| formula | system | functional | remark | ΔGRC relative to isolated reactants (T = 25 °C) [kJ mol⁻¹] | Gibbs free energy of the second transition state (H transfer) relative to the separated reactants at 25 °C [kJ mol⁻¹] | ΔG(separated reactants → product complex) at 25 °C [kJ mol⁻¹] |
|---|---|---|---|---|---|---|
| the aqueous cleavage of the Ge-Ge bond of Ge(OGeH3)(GeH3)2-GeH3 (a cluster model of germanium under its native oxide) by OH⁻ | 3 further explicit waters, etchant at 1 mol/L, direct path with no adduct | ωB97M-V/SMD//B3LYP-D4 | this method missed its lab check | 29.9 | 82.7 | 17.8 |